DFT results

formula; theory; result
hexagonal CdSe(10-10)/cubic InP(111)A junction, lattice match 2; r2SCAN+rVV10 with HSE06 band edges; "valence band discontinuity ΔEv (positive if higher in CdSe) -0.495 eV; conduction band discontinuity ΔEc (positive if higher in CdSe) -0.419 eV"
trigonal La2O2S(0001)/cubic InP(111)A junction, lattice match 2; r2SCAN+rVV10 with HSE06 band edges; "valence band discontinuity ΔEv (positive if higher in La2O2S) -1.85 eV; conduction band discontinuity ΔEc (positive if higher in La2O2S) 0.854 eV"